AB-type thermal ALD of MoSi2 on silicon-terminated hexagonal MoSi2(10-11) (A = MoCl5, B = SiH2I2), doses: 10 Pa for 2 s then 100 Pa for 10 s, with 5 s purges
functional: a mean-field microkinetic model on RPBE//rev-vdW-DF2 (worse than guessing on published processes)
remark: this model missed its lab check; some by-products' volatility is assumed; saturation is unsure, as dense layers rebuild the surface; etching; that may be false, as this functional puts deposition too far uphill; the amount may depend on the film's assumed reach
net Mo growth per cycle at 400 °C: -5.0 atoms/nm²
net Si growth per cycle at 400 °C: -10 atoms/nm²

thermal atomic layer deposition of molybdenum on Mo(111) from Mo(η3-allyl)Cp(CO)2 with NH3 as the co-reactant, doses: 10 Pa for 2 s then 100 Pa for 10 s, with 5 s purges
functional: a mean-field microkinetic model on RPBE//rev-vdW-DF2 (worse than guessing on published processes)
remark: this model missed its lab check; the precursor already loosens a ligand as it lands; the model has no sink for the precursor's carbon, so any that stays limits growth; saturation is unsure, as dense layers rebuild the surface; no growth of Mo, with solid C favoured; that may be false, as this functional puts deposition too far uphill
net Mo growth per cycle at 100 °C: 0.00 atoms/nm²